Calculated properties

* Hf₂Zr₂N₃ in I4/mmm: MACE-MPA-0 (machine-learned potential) formation energy -1.60 eV per atom
* Hg5SeTe4 in I-4m2: LDA (remark: doubtful: it includes the strain energy of another functional's geometry) formation energy -0.10 eV per atom
* LaCoC₂ in Amm2: BEEF-vdW (remark: doubtful: it includes the strain energy of another functional's geometry) formation energy -0.31 eV per atom
* ordered HfSnSe₂.₅S₁.₅ in Cm: r2SCAN+D3(BJ) formation energy -1.09 eV per atom
* Pb2CdSnTe4 in P4mm: PET-OMat-S (machine-learned potential) formation energy -0.34 eV per atom
* Sr₂RhGaN in P4/mmm: LDA formation energy -0.73 eV per atom
* Hf₃NbN₄ in P6̄m2: HSE06 formation energy -1.59 eV per atom
* ScInN2 in R-3m: PET-OMAD-S (machine-learned potential) formation energy -0.95 eV per atom